Simulation summary

| Compound | Space group | Theory | Energy of formation [eV per atom] |
|---|---|---|---|
| Hf2Ta2C3 | C2/m, No. 12 | PBEsol | -0.85 |
| KAg3ZrSeS3 | R3m, No. 160 | PBEsol | -0.78 |
| SrPb2F6 | Immm, No. 71 | HSE06 | -2.96 |
| KGaPo2 | I4/mcm | r2SCAN | -0.66 |